Simulation summary

## C12H14O2S [P-1]
r2SCAN+rVV10 results
hull distance: 175 meV per atom
cohesive energy (E_coh): 4.78 eV per atom
mass per unit volume: 1.43 g/cc